Calculated properties

| formula | symmetry | case | theory | remark | result |
|---|---|---|---|---|---|
| LuIr | P63/mmc | +1.2% uniaxial strain along [0001] | HSE06 | - | calculated electronic band gap 0.00 eV |
| InCuHf₂ | P4/mmm, no. 123 | - | r²SCAN | - | basal-plane ρλ 13.72 10⁻¹⁶ Ω m²; (ρλ)_c 26.54 10⁻¹⁶ Ω m² |
| WTaGe₂Si₂ | C2/m, no. 12 | - | PBEsol+SOC | doubtful: it includes the strain energy of another functional's geometry | ΔH_f -0.28 eV atom⁻¹ |
| AgZn₃ | P6̄m2, no. 187 | on the lattice of Au3Ag | WC | doubtful | D(E) averaged from about 0.2 eV below to about 0.2 eV above E_F 0.331 states/eV per atom; average Fermi velocity 9.657 10⁵ m/s |